Computed values

According to binary-encounter-Bethe (BEB) theory on Hartree-Fock orbitals with an ωB97M-V threshold, gaseous AsH2(hmds) (name: (bis(trimethylsilyl)amino)arsine) (remark: not checked against measurements) has a total cross section for ionization by electron impact at 70 eV of 29.8 Å², a total cross section for ionization by electron impact at 100 eV of 28.6 Å², a total cross section for ionization by electron impact at 200 eV of 22.2 Å², a total cross section for ionization by electron impact at 500 eV of 12.8 Å² and a total cross section for ionization by electron impact at 1000 eV of 7.66 Å².

According to HISS, near-interfacial V_O in an amorphous ZrO2/Al2O3 bilayer, both layers amorphous (5.4 Å into the amorphous ZrO2 from interface 1) (remark: one site in one model; a metastable level in HSE06; the same calculation in HSE06 missed its lab check) has a (+1/0) charge transition level above the a-ZrO2 VBM of 4.59 eV.

At the transition-state theory on rev-vdW-DF2//r2SCAN+rVV10 level, the reaction NH3(g) + CH3* → NH2* + CH4(g) (exchange with a surface group; the molecule's H atom bonds to the surface group's C atom, and the rest of the molecule stays on the surface) at a surface Ga atom on GaN(0001) under +3.0% lateral strain with an adlayer of hydrogen outside the reaction site (H on three top atoms in four, a neighbouring Ga bears H, 1.11 nm² cell) (remark: not checked against measurements) shows a log10 of the gas-surface reaction rate in s⁻¹ per free site at a reactant gas pressure of 1 Torr and 700 °C of 3.4, a log10 of the gas-surface reaction rate in s⁻¹ per free site at a reactant gas pressure of 1 Torr and 900 °C of 3.2, a log10 of the gas-surface reaction rate in s⁻¹ per free site at a reactant gas pressure of 1 Torr and 1100 °C of 3.1, a log10 of the rate constant in s⁻¹ from the adsorbed state at 700 °C of 6.2, a log10 of the rate constant in s⁻¹ from the adsorbed state at 900 °C of 7.3 and a log10 of the rate constant in s⁻¹ from the adsorbed state at 1100 °C of 8.2.

At the DD-RSH-CAM level, C_{F} in calcium difluoride (CaF2) in Fm-3m shows a luminescence band width at 300 K for capture of an electron by the defect with charge +3 of 1.24 eV.

According to DFT-HSE06, the v_{O}–v_{O} center in hafnium zirconate (HfZrO4) in Pc (on the O site with 2 Hf + 2 Zr neighbours at a mean 2.19 Å and the O site with 2 Hf + 2 Zr neighbours at a mean 2.19 Å, net spin 0 μB at charge 0 and 1 μB at charge -1, in a metastable form at charge 0) (remark: one charge is never the lowest (negative U); such energies were too low in their lab check) has a vertical photoionization energy for electron emission from charge state -1 of 1.37 eV.

At the ωB97X-D3(BJ) level, gaseous Ru(OH)Cl(CO)3 shows an electric dipole magnitude of 3.77 D.

According to r2SCAN+rVV10, the reaction HfI2* + 2 F* → HfF2I2(g) at the added Hf atom (originally bonded to 6 F) on HfF4(100) slab with one more HfF4 unit (1.52 nm² cell) (remark: not checked against measurements) has an energy required for desorption of the etch product of 1.97 eV.

At the DFT-r2SCAN level, an O atom (bonded to 1 In, 1 Ga and 2 Zn; 3.04 Å from the defect) at an O vacancy holding one H (charge -1; as H on metal; the missing O was bonded to 1 Ga and 2 Zn; nearest metals Zn at 1.6 Å, Ga at 1.6 Å, Zn at 2.6 Å, Zn at 2.7 Å and Zn at 3.4 Å) in a-InGaZnO (In:Ga:Zn = 2:1:1) (remark: such values missed their lab check; a learned potential made the glass; it may ionize in a larger cell; metals trap two of the electrons, and in HSE06 such forms are almost never as stable as charge +1) shows a ¹⁷O quadrupole coupling constant (C_Q) of 2.13 MHz and an EFG asymmetry parameter η of 0.41.

At the HISS level, the oxygen vacancy (V_O) close to the interface of ZnO(11-20) with amorphous Al2O3 (5.3 Å into the amorphous Al2O3 from interface 1, at a site bonded to 3 Al) (remark: one site in one model; a metastable level in HSE06; not converged with the cell's size; the same calculation in HSE06 missed its lab check) shows a Fermi level position above the ZnO VBM where the stable charge state changes between +1 and 0 of 3.36 eV.

At the transition-state theory with Eckart tunneling on PBE0-D3(BJ)//ωB97X-D3(BJ) level, the gas-phase abstraction Si(CH3)3(N(CH3)2) + Cl → Si(CH2)(CH3)2(N(CH3)2) + HCl (remark: overstated, as the saddle lies below the reactants) shows a log10(k_∞/cm³ molecule⁻¹ s⁻¹) at 100 °C of -9.4, a log10(k_∞/cm³ molecule⁻¹ s⁻¹) at 200 °C of -9.3, a log10(k_∞/cm³ molecule⁻¹ s⁻¹) at 300 °C of -9.3 and a log10(k_∞/cm³ molecule⁻¹ s⁻¹) at 400 °C of -9.4.

At the HSE06 on r2SCAN+rVV10 geometries level, wurtzite ZnO with Be on 8.33% of the cation sites ((0001) film at -1% biaxial strain, one quasi-random Zn44Be4O48 cell, uniform polarization reversal through the layered hexagonal structure) shows a theoretical E_gap (at the transition state) of 2.99 eV.

At the r2SCAN-D4//ωB97X-D3(BJ) level, the gas-phase ion-pair formation e⁻ + NbCl5(NMe3) → NbCl4(NMe3)⁺ + Cl⁻ + e⁻ (remark: not checked against measurements) shows a thermochemical threshold at 0 K of 6.36 eV.

At the DFT-r2SCAN level, a substitutional vanadium impurity at the Si site in sinoite (disilicon dinitride oxide) (net spin 1 μB at charge 0 and 2 μB at charge -1) (remark: such values missed their lab check) shows a Franck–Condon shift d_FC in charge state 0, from the geometry of charge state -1 of 0.86 eV, a HR factor, q = 0, starting at the q = -1 geometry of 14, an effective phonon energy at charge 0, 0/-1 configuration coordinate of 52 meV, a Franck–Condon shift d_FC in charge state -1, from the geometry of charge state 0 of 0.87 eV, a HR factor, q = -1, starting at the q = 0 geometry of 14 and an effective phonon energy at charge -1, 0/-1 configuration coordinate of 51 meV.

At the binary-encounter-Bethe (BEB) theory on Hartree-Fock orbitals with an ωB97M-V threshold level, gaseous Te(NHMe)2 (name: bis(methylamido)tellurium) (remark: this method missed its lab check) shows a maximum total electron-impact ionization cross section of 15.2 Å².

According to RPBE on r2SCAN geometries, vacancy-mediated Os diffusion in divanadium nitride (V2N) in P-31m (on V's site, paired with a vacancy of V) (remark: the same calculation in r2SCAN missed its lab check) has a diffusion activation energy at constant vacancy concentration of 2.32 eV.

At the r2SCAN + T-matrix level, Cr_{Si} in zinc-blende GeSi (ordered model, neutral, 2 unpaired electrons) (remark: not checked against measurements; leaves out scattering by the defect's spin or reorientation; the real, disordered material conducts heat much less well) shows a lowest phonon resonance frequency (sharp or broad resonance) in the scattering phase shifts of 2.4 THz.